Computed values

compound; space group; functional; result
Cu5O4(AsO4)2; P-1; r²SCAN; "conduction-band effective mass at 21° from [111] 2.1 mₑ; conduction-band effective mass at 7° from [11̄1̄] 3.7 mₑ; conduction-band effective mass at 11° from [011̄] 6.7 mₑ"
tetragonal AgBiOS; No. 129; r2SCAN shifted to the HSE06 gap; "n(E ⊥ c) at 589 nm 3.41; refractive index at 589 nm for light polarized along c 3.24"
monoclinic SbTe₅; No. 10; r2SCAN+rVV10; "mean Bader effective charge Q_B of Sb 0.50 e; mean Bader effective charge Q_B of Te -0.10 e"
rhombohedral NiPdF₂ (nickel palladium fluoride); No. 166; r2SCAN+U+rVV10; "unscreened free-carrier plasma energy ħω_p 3.12 eV; lowest of the three principal unscreened plasma energies 0.09 eV; energy of the lowest-lying plasmon 3.78 eV; transparency window width above the plasmon energy 0.00 eV; plasmonic figure of merit −ε′/ε″ at 633 nm 0.48; opaque-surface solar absorptance α_sol 53 %"
triclinic K₂UCl₄F₂; No. 2; r2SCAN+U; calculated energy band gap 2.20 eV
orthorhombic CsSr₂OsO₅ (cesium strontium osmium oxide); No. 71; r²SCAN; "mean Bader effective charge Q_B of Cs 0.82 e; mean Bader effective charge Q_B of Sr 1.58 e; mean Bader effective charge Q_B of Os 2.27 e; mean Bader effective charge Q_B of O -1.25 e"
trigonal K₂RhO₂F; No. 164; r²SCAN; "nearest-neighbour Rh–O distance 2.10 angstrom; nearest-neighbour K–F distance 2.55 angstrom"
triclinic Ba₃Mo₂O₂(PO₄)₄; No. 2; r2SCAN+U shifted to the HSE06 gap; "long-wavelength index of refraction 1.81; clamped-ion dielectric permittivity ε(∞) 3.28; 589 nm refractive index 1.85; long-wavelength Δn 0.117; optical anisotropy Δn (589 nm) 0.129; constringence 26"